Simulation summary

At the MACE-MPA-0 (machine-learned potential) level, orthorhombic Ta2NbAlCN3 [Pmm2] shows a highest zone-centre vibration of the computed cell of 550.6 cm⁻¹. At the PBE0@PBE level, a sheet of InGaSSe [R3m] (1 layer) shows an electron affinity of 3.85 eV. At the DFT (PBE) level, S_{Tl} (q = 0) in erniggliite (Tl2As2SnS6) (simulation box of 33 atoms) shows a mean outward shift of the defect site's first shell of neighbours of -0.054 Å and a largest shift of a host atom of 0.379 Å. According to MACE-MPA-0 (machine-learned potential), tetragonal PdNi2 (101) [I4/mmm] (12.9-Å-thick slab) has a surface energy of 2.03 J/m2. According to DFT (PBEsol), the (100) surface of rutile-type ZrO2 [P42/mnm] (12.3 Å film) has an electron affinity of 3.92 eV. Experiment gives ZrO2 (phase not stated) an electron affinity of 2.5 eV. According to DFT (PBEsol), V_{Ge} (q = 0) (site 1 of 3) in monoclinic ordered Ge1.5Si1.5N4 [Pm] (28-atom simulation cell, with respect to the elemental phases) has a defect formation energy of 9.37 eV. According to r2SCAN+SOC, Zintl phase NaTl (001) (13.4-Å-thick slab) has a calculated band gap of 0.00 eV. At the MACE-MPA-0 (machine-learned potential) level, monoclinic FeNi4 (100) [C2/m] (3.6-Å-thick slab) shows a surface energy of 2.26 J/m2. At the DFT-LDA level, orthorhombic Ag2GeS3 [Cmc21] (remark: doubtful: it includes the strain energy of another functional's geometry) shows an energy of formation of -0.25 eV/atom. In the lab, it shows a formation enthalpy of -198 kJ/mol (298 K, EMF). According to PBE+D3(BJ), wurtzite LiCl (10-10) (6.8-Å-thick slab) has an electron affinity of 1.85 eV. At the hybrid DFT (HSE06) level, trigonal Mg3P2 (0001) [P-3m1] (13.0-Å-thick slab) shows a calculated band gap of 2.43 eV. In the lab, bulk Mg3P2 (Ia-3) shows a band gap of 1.6 eV (approximate value). According to DFT (PBE), rhombohedral ordered PdTe1.25S0.75 [R3] has an energy of formation of -0.22 eV/atom. At the DFT-LDA level, orthorhombic ordered Zr0.5Ti0.5Si (100) [Pmn21] (3.7-Å-thick slab) (remark: doubtful: it includes the strain energy of another functional's geometry) shows a surface energy of 2.23 J/m2. According to MACE-MPA-0 (machine-learned potential), a nanosheet of MoSTe has an energy of formation of -0.55 eV/atom. According to DFT (PBE), a nanosheet of InCr2FeO4Cl4 (remark: not the ground state) has a largest spin moment on one atom of 3.667 μB and an energy of mixing from InCr3O4Cl4 and InFe3O4Cl4 as such sheets of 6.574 meV/atom. According to DFT-LDA, rhombohedral ordered In0.5Ga0.5Se [R3m] has a shear modulus (Hill average) of 17.84 GPa, a Young's modulus (Hill average) of 44.80 GPa, an elastic constant C11 of 84.72 GPa, an elastic constant C12 of 24.79 GPa and an elastic constant C13 of 13.59 GPa.